DFT results

According to DFT-r2SCAN, NaGe2N3 (Cmc2_1) (300 K) has a lattice thermal conductivity within one 100 nm grain (a) of 10 W/(m K), a lattice thermal conductivity within one 100 nm grain (b) of 13 W/(m K) and a lattice thermal conductivity within one 100 nm grain (c) of 15 W/(m K).
At the r2SCAN+rVV10 level, Cu2CdSiTe2Se2 (Fmm2) (600 K) shows a lattice thermal conductivity within one 100 nm grain (a) of 1.1 W/(m K), a lattice thermal conductivity within one 100 nm grain (b) of 1.0 W/(m K) and a lattice thermal conductivity within one 100 nm grain (c) of 0.80 W/(m K).
According to r2SCAN+U, FeAlTeO6 (P-31c) (600 K) has a lattice thermal conductivity within one 100 nm grain (a) of 4.6 W/(m K), a lattice thermal conductivity within one 100 nm grain (b) of 4.6 W/(m K) and a lattice thermal conductivity within one 100 nm grain (c) of 4.2 W/(m K).
At the DFT-r2SCAN level, Ca2ScVO6 (P2_1/c) (300 K) shows a lattice thermal conductivity within one 100 nm grain (a) of 3.0 W/(m K), a lattice thermal conductivity within one 100 nm grain (b) of 2.9 W/(m K) and a lattice thermal conductivity within one 100 nm grain (c) of 3.0 W/(m K).
According to DFT-r2SCAN, α-YSF (600 K) has a lattice thermal conductivity within one 100 nm grain (a) of 2.5 W/(m K), a lattice thermal conductivity within one 100 nm grain (b) of 2.5 W/(m K) and a lattice thermal conductivity within one 100 nm grain (c) of 2.0 W/(m K).
At the r2SCAN+rVV10 level, AgCdInSe3 (Cm) (at 300 K) shows a lattice thermal conductivity within one 100 nm grain (a) of 0.55 W/(m K), a lattice thermal conductivity within one 100 nm grain (b) of 0.92 W/(m K) and a lattice thermal conductivity within one 100 nm grain (c) of 0.53 W/(m K).
According to DFT-r2SCAN, olivine Mn2GeS4 (600 K) has a lattice thermal conductivity within one 100 nm grain (a) of 0.81 W/(m K), a lattice thermal conductivity within one 100 nm grain (b) of 1.1 W/(m K) and a lattice thermal conductivity within one 100 nm grain (c) of 1.3 W/(m K).
At the DFT-r2SCAN level, SrCu2O3 (Cmmm) (600 K) shows a lattice thermal conductivity within one 100 nm grain (a) of 4.8 W/(m K), a lattice thermal conductivity within one 100 nm grain (b) of 3.1 W/(m K) and a lattice thermal conductivity within one 100 nm grain (c) of 1.7 W/(m K).
According to DFT-r2SCAN, AgAsSeO6 (P312) (at 600 K) has a lattice thermal conductivity within one 100 nm grain (a) of 3.9 W/(m K), a lattice thermal conductivity within one 100 nm grain (b) of 3.9 W/(m K) and a lattice thermal conductivity within one 100 nm grain (c) of 0.72 W/(m K).
According to DFT-r2SCAN, Ca2NiN2 (I4/mmm) (300 K) has a lattice thermal conductivity within one 100 nm grain (a) of 8.2 W/(m K), a lattice thermal conductivity within one 100 nm grain (b) of 8.2 W/(m K) and a lattice thermal conductivity within one 100 nm grain (c) of 13 W/(m K).
At the DFT-r2SCAN level, Zr3N4 (R-3m) (300 K) shows a lattice thermal conductivity within one 100 nm grain (a) of 4.5 W/(m K), a lattice thermal conductivity within one 100 nm grain (b) of 4.5 W/(m K) and a lattice thermal conductivity within one 100 nm grain (c) of 3.2 W/(m K).
At the DFT-r2SCAN level, zircon-type HoAsO4 (300 K) shows a lattice thermal conductivity within one 100 nm grain (a) of 6.3 W/(m K), a lattice thermal conductivity within one 100 nm grain (b) of 6.3 W/(m K) and a lattice thermal conductivity within one 100 nm grain (c) of 7.7 W/(m K).
At the r2SCAN+rVV10 level, CeSI (Pbca) (300 K) shows a lattice thermal conductivity within one 100 nm grain (a) of 1.3 W/(m K), a lattice thermal conductivity within one 100 nm grain (b) of 0.64 W/(m K) and a lattice thermal conductivity within one 100 nm grain (c) of 1.3 W/(m K).
According to r2SCAN+U, YCoF5 (C2/c) (300 K) has a lattice thermal conductivity within one 100 nm grain (a) of 3.4 W/(m K), a lattice thermal conductivity within one 100 nm grain (b) of 1.9 W/(m K) and a lattice thermal conductivity within one 100 nm grain (c) of 2.3 W/(m K).
According to DFT-r2SCAN, CaMg2Al2N4 (Cm) (600 K) has a lattice thermal conductivity within one 100 nm grain (a) of 3.8 W/(m K), a lattice thermal conductivity within one 100 nm grain (b) of 7.0 W/(m K) and a lattice thermal conductivity within one 100 nm grain (c) of 3.9 W/(m K).
According to DFT-r2SCAN, ZnAl2S4 (I-4) (at 600 K) has a lattice thermal conductivity within one 100 nm grain (a) of 3.4 W/(m K), a lattice thermal conductivity within one 100 nm grain (b) of 3.4 W/(m K) and a lattice thermal conductivity within one 100 nm grain (c) of 3.8 W/(m K).